Simulation summary

## ordered In0.75Ga0.25As (P-4m2, #115)
AM05 results
volume: 27.0 Å³ per atom

## FeMn3 (Pm-3m, #221)
MEAM (force field) results
volume: 12.3 Å³ per atom

## Zn3SnSe2Te2 (Amm2, #38)
vdW-DF3-opt1 results
volume: 27.0 Å³ per atom

## Co3NiMn4 (Im-3m)
hybrid DFT (HSE06) results
volume: 12.9 Å³ per atom

## ordered SnS0.25Se0.75 (R-3m, #166), -3.6% uniaxial strain along [1-100]
DFT-PBEsol results
volume: 25.3 Å³ per atom

## ordered Mg0.4Hg0.2Zn0.4Te (R3m, #160), at 1 GPa
hybrid DFT (HSE06) results
volume: 31.4 Å³ per atom

## Al5In2Sb4As3 (R3m, #160), at 1 GPa
DFT-PBEsol results
volume: 27.4 Å³ per atom

## CuAu-ordered Ga0.5Al0.5As, -2.25% biaxial strain in the (100) plane
DFT (LDA) results
volume: 21.9 Å³ per atom

## ordered Ba0.5Sr1.5MgAs2 (Cm, #8)
PET-OMAD-S (machine-learned potential) results
volume: 29.1 Å³ per atom

## ordered Mg0.5Cd0.25Zn0.25S (I-42m, #121)
hybrid DFT (HSE06) results
volume: 22.6 Å³ per atom

## Al2Zn3S5Se (R3, #146), -1.5% biaxial strain in the (0001) plane
DFT-PBEsol results
volume: 20.3 Å³ per atom

## PdAu7 (Fm-3m)
HISS results
volume: 17.2 Å³ per atom